With HSE06 on r²SCAN+rVV10 geometries, we obtain for Ge- and Ce-codoped o-ZrO2 (Pca2₁), Ge at 3.12% and Ce at 3.12% of the cation sublattice (zero stress, one Zr30GeCeO64 SQS supercell, best unconstrained minimum-energy path found for switching 32 f.u.) (remark: not checked against measurements) a ferroelectric switching energy barrier of 10.4 meV per formula unit.